Computed values

compound, symmetry, system, theory, remark, result
Bi2Sr2O2Se3, "C2/m, No. 12", -, B1WC, -, calculated smallest direct gap 1.954 eV
CrMn2S6, "C2/m, No. 12", -, rev-vdW-DF2, -, density 3.873 g cm⁻³; mean NN distance 2.323 angstrom; lattice parameter along the a axis 11.99 angstrom; b-axis lattice constant 3.332 angstrom; c-axis lattice parameter 7.815 angstrom; lattice parameter β (conventional cell) 103.4 deg
HfRhP, Pnma, -, SevenNet-0 (machine-learned potential), -, volume 15.3 A^3/atom
FeRh2In3, P4/mmm, -, DFT-PBEsol, not the ground state, calculated energy gap 0.00 eV
Fe6N, "P-31m, No. 162", -, DFT-r2SCAN, -, electronic density of states near the Fermi level (within about 0.2 eV) 0.820 states/eV per atom; spin polarization near the Fermi level -48.42 %; largest on-site spin moment 2.660 Bohr magnetons
Al3Ga2N5, "Imm2, No. 44", +4.5% shear strain between [001] and [100], DFT-r2SCAN, -, average electron effective mass 0.27 mₑ
Fe3As, "Pm-3m, No. 221", -, optB88-vdW, -, C12 111.2 GPa; C44 67.60 GPa; largest on-site spin moment 2.465 Bohr magnetons; Hill-averaged Poisson ratio 0.349; longitudinal acoustic velocity (polycrystalline average) 4.741 km/s; polycrystalline shear wave velocity 2.283 km/s
GaFeRbF6, "P312, No. 149", +1.2% shear strain between [0001] and [1-100], LDA+U, -, magnetization M 0.44 μB/atom